Calculated properties

[r²SCAN+rVV10 with HSE06 band edges] BaZrN₂(001) [P4/nmm] on top of Pr₂O₃(100) [Ia3̄] (remark: 4f levels left out): valence-band edge of BaZrN₂ above that of Pr₂O₃ = 2.40 eV, conduction-band edge of BaZrN₂ above that of Pr₂O₃ = -0.656 eV